[r2SCAN+rVV10] WSeS (P-3m1): energy offset between the first and second valence bands = 0.00 eV
[r2SCAN+rVV10] tetragonal Cs2HgSBr6 (I4/mmm, #139): energy offset between the first and second valence bands = 0.55 eV